First-principles data

1. clean monoclinic ZrO$_{2}$($\bar{1}$11) substrate after BF$_{3}$ adsorption, adsorbed without dissociation, 0.75/nm²: r2SCAN+rVV10 shortest F_ads–Zr_surf bond distance 2.26 Å, shortest B_ads–O_surf bond distance 1.41 Å, maximum change in B–F bond length upon adsorption 0.186 Å